Calculated properties

At the PBE+D3(BJ) level, Zn2Ge2Se3Te3 (Cm) shows an average Ge-site bond length (5 nearest neighbors) of 2.657 Å.